Computed values

hydroxylated α-Al₂O₃(0001) slab bearing 15.3 bridging OH per square nanometer of surface, band of the bend of CH bonded to two C and Ru (mixed with the C-C stretch of CH bonded to two C and Ru; umbrella of CH3 bonded to C; the highest in wavenumber of 5 such; 2 modes per cell) at the reacting site after the step O-H* + Ru(EtCp)2 → O-Ru(EtCp)* + EtCpH, slab model with a cell area of 1.4 nm²; DFT-PBEsol (remark: not checked against measurements; the product may have lower forms); per-cell infrared absorption intensity for light polarized normal to the surface: 0.4 km/mol
clean silicon (100) surface with p(2×2) dimer buckling, band of the Hf-Cl stretch of Cl bonded to Hf (mixed with the motion of the slab's own bonds; the lower in wavenumber of 2 such; 2 modes per cell) at the reacting site after the step HfCl4 → HfCl3* + Cl*, slab model with a cell area of 1.2 nm²; DFT-PBEsol (remark: not checked against measurements; the product may have lower forms; less sure, as it couples to atoms that were held); per-cell infrared absorption intensity for light polarized normal to the surface: 1.3 km/mol
α-cristobalite SiO₂(101) slab bearing 4.9 single silanols (≡Si-OH) per square nanometer of surface, band of the torsion of OH bonded to Si (one mode per cell) at the reacting site after the step O-HfCl3* + N2H4 → O-HfCl2(NHNH2)* + HCl (earlier: HfCl4 binds at O-H and loses Cl as HCl), slab model with a cell area of 1.6 nm²; r²SCAN+rVV10 (remark: not checked against measurements; the product may have lower forms); per-cell infrared absorption intensity for light polarized normal to the surface: 4.0 km/mol
β-Si₃N₄(0001) with 6.0 NH₂/nm² and 6.0 NH/nm², band of the rock of NH2 bonded to Si (mixed with the motion of the slab's own bonds; Si-N stretch of NH2 bonded to Si; the higher in wavenumber of 2 such; 5 modes per cell) at the reacting site before the step N-MoF5* + N2H4 → N-MoF4(NHNH2)* + HF (earlier: MoF6 binds at N-H and loses F as HF; one surface proton had also moved), slab model with a cell area of 1.5 nm²; rev-vdW-DF2 (remark: not checked against measurements); per-cell infrared absorption intensity for light polarized normal to the surface: 27 km/mol